Computed values

| Crystal | System | Theory | Remark | Maximum O displacement from the ideal position [Å] |
|---|---|---|---|---|
| SrTiO3/SrZrO3 superlattice (perovskite structure, (110) orientation) | 1 and 3 cation planes in turn, stress-free, space group P21 | r²SCAN+rVV10 | not checked against measurements | 0.48 |